[HSE06 (relaxed in HSE06)] interstitial O in amorphous In-Ga-Zn oxide (In:Ga:Zn = 2:1:2), at a site where it rests at charge 0 as a peroxide ion, with O bonded to Zn at 1.95 Å, In at 2.14 Å, and O bonded to In at 2.17 Å, In at 2.34 Å (remark: a learned potential made the glass; not checked against measurements, and a related check on crystals missed; one site in one model): trap depth E_c − E_t (0/−1) = 0.25 eV
[PBE0-D3(BJ)/SMD//B3LYP-D4] breaking of the Y-O bond in a cluster model of Y2O3, Y(OH)2(H2O)-OY(OH)2(H2O), by HF with H3O⁺ participation in the aqueous phase, extra explicit H2O: 3, etchant: 1 mol/L, preassociated, pathway: metal binds incoming ligand first (remark: this method missed its lab check; the change with temperature is unreliable; the metal has fewer neighbors than in many solids, so may react far more easily than its film; the metal may hold too few waters; ωB97M-V's barriers on metals are below measured ones; forms with a further bridge, which can be much lower, were left out): log10 of the Eyring rate constant per bond (s⁻¹) at 80 °C and 1 M preassociated etchant = 6.5
[r²SCAN] a-In–Ga–Zn–O with cation ratio In:Ga:Zn = 3:1:1, O atom (bonded to 2 In and 1 Ga at 1.82 to 2.19 Å), non-defective cell, melt-quench realization 7 (remark: such values missed their lab check; a learned potential made the glass): ¹⁷O quadrupole coupling constant (C_Q) = 3.77 MHz, asymmetry parameter of the nuclear quadrupole interaction = 0.42
[DD-PBE0 on HSE06 geometries] β-Ga2O3 (C2/m), K on Ga's site, charge +2, spin 2, on the Ga site with 4 O at a mean 1.84 Å, about C1 symmetry, nucleus: K with 5 O at 2.23 to 3.12 Å, part of the defect, 2.23 Å from the atom with the most spin (remark: a lower, rearranged state exists; the ground state is unsure; the isotropic part lacks core polarization): ³⁹K isotropic hyperfine coupling constant A_iso = 12.6 MHz, b for ³⁹K (A∥ = a + 2b) = -1.32 MHz
[r2SCAN+rVV10] OH/H2O-terminated GaN(0001) (3:1, one ligand on every top Ga) after HCl adsorption at 3.8 nm⁻², surface area of 1.05 nm² per cell (remark: a rebuilt layer, which a real surface needn't reach; from a provisional projection; the polar slab has an unscreened field; the starting surface has a lower form): average ICOHP of the intact Ga–N back bonds before surface modification (lifted surface Ga bonded to 1 added Cl) = -5.64 eV, mean ICOHP of unbroken Ga–N backbonds after surface modification (lifted surface Ga bound to 1 added Cl) = -4.37 eV
[r²SCAN] amorphous InZnO_x (In/Zn = 5/1), O atom (bonded to 3 In and 1 Zn; 3.46 Å from the defect) at an O vacancy holding one H (charge +1; as H on metal; the missing O was bonded to 4 In; nearest metals In at 2.0 Å, In at 2.3 Å, In at 2.5 Å, In at 2.9 Å and Zn at 3.4 Å) (remark: not checked against measurements; a learned potential made the glass; without the cell's charged background, about 0.2 eV higher per unit of positive charge; with the core hole its sign may differ): O 1s binding energy shift in the initial-state approximation, relative to the O mean in the pristine film = 0.07 eV, initial-state O 1s core-level shift (CLS) from the same atom's binding energy in the pristine structure = 0.11 eV
[RPBE] MoSi2 (I4/mmm), V_Mo–V_Si complex (remark: the same calculation in r2SCAN missed its lab check on diffusion in compounds; a lower path may exist; uses lower magnetic states in which it wasn't relaxed): E_m in the basal plane = 3.63 eV, basal-plane migration barrier relative to the lowest metastable state on the path = 3.31 eV, E_m along c = 4.51 eV
[RPBE on r2SCAN geometries] Ni2Si (Pnma), solute Nb atoms, chemical potentials bounded by the elemental phases or spontaneous vacancy formation, competing compounds not considered (remark: not checked against measurements; the whole cell distorts, so it may depend on the cell's size; this route is in doubt): activation energy for interstitial diffusion at equilibrium under Ni-rich conditions, referenced to the most stable site = 4.57 eV, activation energy for interstitial diffusion at equilibrium under Si-rich conditions, referenced to the most stable site = 4.75 eV
[transition-state theory on r2SCAN+rVV10] S/Zr(0001) (single adatom) (remark: this method missed its lab check on barriers; the slab's magnetism may be an artefact; the prefactor is assumed, and may be tenfold off): per-path rate constant for hopping in the lowest-barrier direction at 25 °C = 8.7e+08 s⁻¹, per-path rate constant for hopping in the lowest-barrier direction at 100 °C = 6.5e+09 s⁻¹, per-path rate constant for hopping in the lowest-barrier direction at 250 °C = 6.9e+10 s⁻¹, per-path rate constant for hopping in the lowest-barrier direction at 400 °C = 2.8e+11 s⁻¹
[r2SCAN+rVV10] Ir(111) with 0.25 ML of O in fcc hollows, (2×2), band of the bend of CH bonded to two C and Ru (mixed with the C-C stretch of CH bonded to two C and Ru; the 4th highest in wavenumber of 6 such; 6 modes per cell) at the reacting site after the step Ru(EtCp)2 → C14H17Ru* + H* (Ru(EtCp)2 dissociates at a C-H bond of an ethyl's CH3), in-plane cell area of 1.0 nm² (remark: the product may have lower forms): portion of the band attributable to the stated motion = 59 %
[r2SCAN+rVV10] cell of 16 CaO formula units in the NaCl structure with 2 Mg substituting for Ca, one quasi-random cell, stress-free, space group Fmmm, pseudocubic axes a ≤ b ≤ c (remark: this method missed its lab check): soft-mode frequency along the a axis = 206 1/cm, soft-mode frequency along the b axis = 194 1/cm, soft-mode frequency along the c axis = 194 1/cm, soft-mode fraction of the ionic dielectric tensor component ε_ion,aa = 0.36, b-axis soft-mode contribution normalized to the b-axis ionic dielectric constant = 0.11, soft-mode fraction of the ionic dielectric constant along c = 0.11
[r2SCAN+rVV10] α-cristobalite SiO2(101) with 4.9 single silanols per nm², reaction Al-O-H* + TiCl4 → Al-O-TiCl3* + HCl (next cycle's ligand exchange; following O-H* + AlMe3 → O-AlMe2* + CH4 and then O-AlMe2* + H2O → O-AlMe(OH)* + CH4 and then O-AlMe(OH)* + H2O → O-Al(OH)2* + CH4; the grafted Al is bonded to one O and one OH of the surface), 1.63 nm² cell (remark: the starting surface has a lower form; charges from the smooth valence density): Bader atomic charge on the reacting O centre at the saddle point = -1.33 e, Bader atomic charge on the reacting H centre at the saddle point = 0.56 e, Bader atomic charge on the reacting Ti centre at the saddle point = 2.08 e, Bader atomic charge on the reacting Cl centre at the saddle point = -0.62 e
[r2SCAN+rVV10] clean Rh(111), reaction TaCl5 → TaCl4* + Cl* (dissociative adsorption), A = 0.99 nm² per surface cell (remark: r2SCAN+rVV10's magnetism here may be an artefact): zero-point energy correction to the activation energy from the adsorbed state = 0.00 eV, zero-point energy correction to the transition-state energy relative to the separated reactants = 0.00 eV, zero-point energy correction to the adsorption energy before reaction = 0.00 eV, ΔE_ZPE of the product state, referenced to the separated reactants = 0.01 eV
[B3LYP-D4/C-PCM] fifth transition state in the aqueous cleavage of the Si-N bond of Si(NH2)F2-N(SiH3)2 (a cluster model of silicon nitride) by H3PO4 with H3O⁺, 3 further explicit waters, etchant at 1 mol/L, its parts already together, associative path; at this point: Si-N breaks: Si(central)–N(leaving) bond length = 3.203 Å, magnitude of the imaginary vibrational frequency = 41 1/cm
[r2SCAN ΔSCF on HSE06 geometries] HfO2 on In3GaZn2O8 (both amorphous), O atom (bonded to 3 In at 2.16 to 2.39 Å and 1 Hf at 2.19 Å; 4.6 Å from the defect's centre; 1.1 Å into the amorphous In3GaZn2O8 from the interface) at an O vacancy (charge 0; 0.5 Å into the amorphous In3GaZn2O8 from the interface) in a stack (remark: atoms' shifts narrowly missed their lab check; one small model of the interface): ΔBE(O 1s) vs. the interior mean of defect-free amorphous In3GaZn2O8 = 0.12 eV
[r²SCAN] substitutional O on an As site near the Al2O3/In0.5Ga0.5As(001) interface with As-terminated In0.5Ga0.5As, 4.4 Å into the In0.5Ga0.5As from interface 1, the upper As-terminated (001) face of In0.5Ga0.5As against Al2O3, at a site bonded to 2 Ga + 2 In, Fermi level at the VBM of In0.5Ga0.5As, against O2 molecules and grey As (remark: one site in one model; includes a wider rearrangement of the stack; not checked against measurements): defect formation energy in charge state -1 = -0.20 eV
[r²SCAN] low-density amorphous structure of InGaZnO4 at 4.75 grams per cubic centimetre, O atom (bonded to 1 In and 2 Ga; 3.90 Å from the defect) at an O vacancy holding one H (charge -1; as H on metal; the missing O was bonded to 2 In, 1 Ga and 1 Zn; nearest metals In at 1.7 Å, Ga at 2.0 Å, In at 2.4 Å, Zn at 2.7 Å and Zn at 3.4 Å) (remark: not checked against measurements; a learned potential made the glass; it may ionize in a larger cell; metals trap two of the electrons, and in HSE06 such forms are almost never as stable as charge +1; without the cell's charged background, about 0.2 eV higher per unit of positive charge; with the core hole its sign may differ): O 1s binding energy shift in the initial-state approximation, relative to the O mean in the pristine film = -0.17 eV, initial-state O 1s core-level shift (CLS) from the same atom's binding energy in the pristine structure = 0.04 eV
[transition-state theory on RPBE with PBEsol's prefactor] a single Na adatom on Mo(100) (remark: the same calculation in r2SCAN+rVV10 missed its lab check on barriers; only a scale, as the barrier is under 3 kT): per-path rate constant for hopping in the lowest-barrier direction at 250 °C = 1.6e+11 s⁻¹, per-path rate constant for hopping in the lowest-barrier direction at 400 °C = 2.8e+11 s⁻¹
[ωB97M-V/C-PCM//B3LYP-D4] the aqueous cleavage of the Si-O bond of Si(CH2CH2CF3)(OH)2-OSiH3 (a cluster model of a low-k film or a silane's monolayer) by water (helped by H3PO4), 3 further explicit waters, etchant at 1 mol/L, associative path (remark: this method missed its lab check): G(reactant complex) − G(separated reactants) at 25 °C = 34.7 kJ mol⁻¹, relative Gibbs energy of intermediate 1 (adduct, 25 °C, separated reactants = 0) = 77.1 kJ mol⁻¹, ΔG of the second intermediate vs. separated reactants (adduct, 25 °C) = 99.2 kJ mol⁻¹, Gibbs energy of the third activated complex (breaking of the Si-O bond and transfer of H) minus that of the separated reactants at 25 °C = 103.9 kJ mol⁻¹, G(product complex) − G(separated reactants) at 25 °C = 58.4 kJ mol⁻¹
[rev-vdW-DF2] the reaction TiF4* + Al* → TiF3* + AlF* on Al-terminated Al3Ti(110) precovered with 17.1 Al per nm², 1.4 nm² cell (remark: this method missed its lab check on clean surfaces' barriers; the surface itself rearranges; the layer rearranges into a higher form than its reference, and a lower one may exist; a structure isn't fully relaxed; the barrier may be too low, as DFT didn't follow the whole path; DFT didn't follow the whole path): barrier height from the separately adsorbed reactants = 0.07 eV
[LAK on r2SCAN geometries] a-In–Ga–Zn–O with cation ratio In:Ga:Zn = 2:3:1, Ga atom (bonded to 5 O; 3.10 Å from the defect) at an O vacancy holding one H (charge +1; as H on metal; the missing O was bonded to 2 In and 2 Ga; nearest metals In at 2.1 Å, Ga at 2.2 Å, Ga at 2.4 Å, In at 2.5 Å and Zn at 2.9 Å) (remark: such values missed their lab check; a learned potential made the glass; the sign means little, as η is near 1): ⁷¹Ga quadrupole coupling constant (C_Q) = 13.4 MHz
[r2SCAN ΔSCF on r2SCAN+rVV10 geometries] TiO2(001) (anatase, hydroxylated, terminal OH at 4.7 nm⁻²), C atom (in C11H19O2Ti; bonded to 3 C and Ti; one of 5 alike) of the adsorbed product of the step O-Ti(C5Me5)(OMe)2* + H2O → O-Ti(C5Me5)(OH)(OMe)* + MeOH (earlier: Ti(C5Me5)(OMe)3 binds at O-H and loses OMe as MeOH), 0.78 nm⁻² coverage (remark: its lab check passed, but had no case like this; the real surface's full reconstruction is left out; the product may have lower forms): C 1s binding energy (referenced to the vacuum level of the adsorbate-free surface, calibrated to one measured line) = 290.35 eV
[RPBE on r2SCAN geometries] WSi2 (I4/mmm), Rh migration by the vacancy mechanism, on W's site, paired with a vacancy of W (remark: not checked against measurements; may not be converged with the cell's size): solute–vacancy binding enthalpy at 0 K (positive when the pair is bound) = 0.25 eV
[r2SCAN+rVV10 on r2SCAN geometries] AlN (F-43m), cleavage on the (110) plane, cut between atomic planes 1.54 Å apart, with Al and N outermost on both sides (remark: not checked against measurements): work of cleavage into two relaxed (1×1) surfaces = 5.48 J/m2, unrelaxed work of separation (both surfaces combined) = 6.66 J/m2, maximum traction under rigid separation (estimated at the r2SCAN peak-traction opening) = 46.6 GPa
[rev-vdW-DF2] vdW bilayer of In2S3 with α-In2Se3-type layers stacked AbBcA BaCcB and their four-coordinate sides pointing away from each other, under a normal load of 1 GPa, stacking sequence read from the bottom, uppercase = anion (remark: not checked against measurements; a layer's own planes slip at some shifts, so it may keep its form only by symmetry): absolute VBM position (referenced to the vacuum above) = -5.529 eV, conduction band minimum relative to the top vacuum level = -4.735 eV
[HSE06] c-In2O3, Cd incorporated on the In sublattice (Cd_In), In site with 6 O ligands, mean bond length 2.19 Å, net spin moment 1 μB when the charge is 0 and 0 μB when it is -1 (remark: such energies were too low in their lab check): vertical luminescence energy for conduction-band electron capture, initial defect charge 0 = 1.09 eV, vertical optical ionization energy, electron to the conduction band, initial charge state -1 = 2.28 eV
[RPBE//r2SCAN+rVV10] nitrogen-modified NiSi(010) (initially bare, 3.5 adsorbed N/nm², Pnma indexing with b as the smallest lattice constant), reaction NH3(g) → N(surface) + 3/2 H2(g), surface area of 1.13 nm² per cell (remark: not checked against measurements; a rebuilt layer, which a real surface needn't reach; the starting surface has a lower form): avg. reaction energy, zero to current coverage = 0.35 eV
[r2SCAN+rVV10] N2 on amorphous HfO2 with fluorine at 6.7 per nm², molecular adsorbate, areal density 0.84 nm⁻² (remark: not checked against measurements; one small patch, and a learned potential made the glass; the surface is metastable, as it has a lower form): ΔE_ads (negative means binding) = -0.42 eV
[rev-vdW-DF2] elementary step Al(CH3)ClI* → Al(CH3)Cl* + I* on the Al/Cu-terminated η2-CuAl(001) surface, with cell axes ordered b < c < a: breaking Al-I bond distance at the TS = 3.29 Å, transition-state imaginary-mode wavenumber with immobile slab atoms, sign dropped = 35 1/cm, q_ads(TS), net Bader charge = -0.50 e, E_ZPE(TS) − E_ZPE(IS) = -0.01 eV
[r2SCAN + T-matrix] diamond-cubic Ge (Fd-3m), interstitial Fe, neutral, 2 unpaired electrons (remark: not checked against measurements; leaves out scattering by the defect's spin or reorientation; sensitive to a small gap between the defect's levels): frequency of the lowest phonon-scattering resonance, sharp or broad, determined from scattering phase shifts = 3.7 THz
[r2SCAN+rVV10] bare MgO(100) surface, reaction MgCl2* + THF(g) → MgCl2(THF)* at a top Mg atom (originally bonded to 5 O), surface area of 1.41 nm² per cell (remark: not checked against measurements; a state may be metastable): reaction energy for uptake of the ligand = -1.19 eV
[r2SCAN on r2SCAN+rVV10 geometries] freestanding Hf0.5Zr0.5O2 membrane with (101) faces and 6 cation layers, derived from the tetragonal P42/nmc polymorph, Miller indices for a 3.6 × 3.6 × 5.2 Å cell, alternating Hf and Zr planes, unpassivated, 1 Be_Hf + 1 V_O per 45 Å² cell, dopants in the surface cation layer (remark: the same calculation in r2SCAN+rVV10 missed its lab check; the doped film is only metastable; the doped film is only metastable with the dopants in the middle; includes a rearrangement of a face with the dopants in the middle): segregation energy of beryllium relative to the middle of the film, negative if favourable = -1.435 eV per Be